Computed values

At the PBEsol level, a single Os adatom on Ti(0001) (remark: the same calculation in r2SCAN+rVV10 missed its lab check on barriers; the program warned about an electronic state) shows a minimum activation energy for surface diffusion by hopping of 0.326 eV.
According to PBEsol, an isolated Co adatom on 2 ML of pseudomorphic Zn on Cu(111) (remark: not checked against measurements; the added element's arrangement is assumed) has a minimum activation energy for surface diffusion by hopping of 0.170 eV.
At the rev-vdW-DF2 level, a single Ag adatom on monolayer h-BN under 1.5% of biaxial tension (remark: the same calculation in r2SCAN+rVV10 missed its lab check on barriers; the search for paths was incomplete; a saddle lies slightly off the traced path) shows a minimum activation energy for surface diffusion by hopping of 0.003 eV.
According to PBEsol, F_1 on Rh(100) (remark: the same calculation in r2SCAN+rVV10 missed its lab check on barriers) has a minimum activation energy for surface diffusion by hopping of 0.196 eV.
According to rev-vdW-DF2, Cl/TiC(100) (single adatom, bare surface) (remark: the same calculation in r2SCAN+rVV10 missed its lab check on barriers) has a minimum activation energy for surface diffusion by hopping of 0.184 eV.
At the RPBE level, a single Cu adatom on Si-substituted Al(111) (Si in 1/4 of the top layer) (remark: not checked against measurements; the adatom is metastable, as it's lower once it enters or rearranges the surface; it's partly embedded in the top layer; the added element's arrangement is assumed) shows a minimum activation energy for surface diffusion by hopping of 0.347 eV and a barrier for replacement of a surface-layer atom by the adatom (exchange process) of 0.089 eV.
According to rev-vdW-DF2, an isolated Mo adatom on clean β-Si₃N₄(0001) (remark: the same calculation in r2SCAN+rVV10 missed its lab check on barriers; the surface is metastable, as it has a lower form) has a minimum activation energy for surface diffusion by hopping of 2.776 eV.
At the r²SCAN+rVV10 level, Y_1 on Ta(110) (remark: this method missed its lab check on barriers) shows a minimum activation energy for surface diffusion by hopping of 0.086 eV.